BeNa<sub>2</sub>I<sub>3</sub>Br (Cm) | GGA-PBEsol (remark: without LO-TO splitting) | ω<sub>max</sub>(Γ) 477 1/cm
Ti<sub>3</sub>CN<sub>2</sub> (P-3m1) | GGA-PBEsol (remark: without LO-TO splitting) | ω<sub>max</sub>(Γ) 665 1/cm